Computed values

Task: estimate the r²SCAN+U+rVV10 result for Co2HfSnO6 (space group R3, No. 146).
Answer: formation energy per atom -2.18 eV per atom

Task: estimate the r2SCAN result for CaYH4 (space group P4/mmm, No. 123).
Answer: first-step weight loss due to H2 release 1.52 %

Task: estimate the r²SCAN+U result for CuFeSc2O5 (space group P63/mmc).
Answer: maximum local moment m_max 3.79 Bohr magnetons, magnetisation μ0M 0.00 T and energy change from FM to the most stable non-FM ordering -233 meV per magnetic atom

Task: estimate the PBEsol result for ZrNbMn4 (space group F-43m, No. 216).
Answer: ρ 8.39 g/cm3, formation energy ΔEcp relative to the most competing phases 21 meV per atom and N(EF) 1.16 per eV per atom

Task: estimate the r2SCAN result for B3O3N (space group P63/m, No. 176).
Answer: magnetization M 0.00 Bohr magnetons per atom

Task: estimate the r2SCAN result for MgMoCo (space group Ama2, No. 40).
Answer: maximum local moment m_max 2.09 Bohr magnetons and absolute DOS spin polarization at EF 37 %

Q: What does HSE06 give for Cs4Au3Sn (space group I-43m)?
A: The calculated VBM–CBM gap is 1.31 eV.

Q: What does r2SCAN give for Sr5C2Te (space group Cm, No. 8)?
A: The maximum local moment m_max is 0.10 Bohr magnetons, the magnetisation μ0M is 0.02 T and the absolute DOS spin polarization at EF is 43 %.

Task: estimate the r²SCAN+rVV10 result for IrSbTe4 (space group Pc).
Answer: ρ 8.33 g/cm3, formation energy ΔEcp relative to the most competing phases 58 meV per atom, atomisation energy per atom 3.59 eV per atom and N(EF) 0.24 per eV per atom

Q: What does r2SCAN give for TiNbSn2 (space group P1, No. 1)?
A: The ρ is 7.75 g/cm3, the formation energy ΔEcp relative to the most competing phases is 17 meV per atom, the atomisation energy per atom is 4.66 eV per atom and the N(EF) is 0.33 per eV per atom.

Q: What does r²SCAN+U give for CoTiO3F (space group Cc, No. 9)?
A: The ρ is 4.57 g/cm3 and the formation energy ΔEcp relative to the most competing phases is 83 meV per atom.

Q: What does r²SCANh give for Cs4SnGe6Si2 (space group Cm)?
A: The cell volume per atom is 37.7 Å^3/atom.

Task: estimate the r2SCAN result for Ga2TiO2 (space group Pmma).
Answer: cell volume per atom 13.7 Å^3/atom

Task: estimate the r2SCAN result for Mo2CoNiPt3 (space group P21/m, No. 11).
Answer: ρ 15.13 g/cm3, formation energy ΔEcp relative to the most competing phases 64 meV per atom, atomisation energy per atom 5.59 eV per atom and N(EF) 0.55 per eV per atom

Task: estimate the r2SCAN result for Heusler Co2ZrSn (space group Fm-3m).
Answer: formation energy per atom -0.40 eV per atom

Task: estimate the r²SCAN+rVV10 result for a BiAl3Te3(110) slab (space group C2221, No. 20).
Answer: ionization potential 5.38 eV

Task: estimate the r²SCAN+U result for Cu2In2O5 (space group Pna21, No. 33).
Answer: modulus of rigidity (G) 59 GPa and elastic modulus (E) 157 GPa

Task: estimate the r²SCAN+DMFT at 300 K with a fixed double counting result for Y2Fe3CoSi4 (space group P4/nmm, No. 129) (double counting: fixed, bands: r2scan, kelvin: 300).
Answer: relative DMFT spectral weight of the magnetic ions at the poorer gap edge (taken as 0 for no gap or a gap set by a wide band) 0.00 %

Q: What does r2SCAN give for NaMn2P2 (space group P-3m1, No. 164)?
A: The maximum local moment m_max is 3.57 Bohr magnetons, the magnetisation μ0M is 0.00 T, the absolute DOS spin polarization at EF is 0.00 % and the energy change from FM to the most stable non-FM ordering is -265 meV per magnetic atom.

Task: estimate the r²SCAN+rVV10 result for VS3 (space group P21/m).
Answer: formation energy per atom -0.79 eV per atom

Q: What does HSE06 give for Tl2CuFeGa2Te6 (space group P-4m2, No. 115)?
A: The calculated VBM–CBM gap is 0.57 eV.

Task: estimate the r²SCAN+rVV10 result for an Ag3SbS4(001) slab (space group I-42m, No. 121).
Answer: specific surface energy 0.37 J/m^2

Q: What does r2SCAN give for Lu3GaC (space group Pm-3m, No. 221)?
A: The formation energy per atom is -0.64 eV per atom.

Task: estimate the r²SCAN+U result for NiInO3 (space group Pnma, No. 62).
Answer: cell volume per atom 10.2 Å^3/atom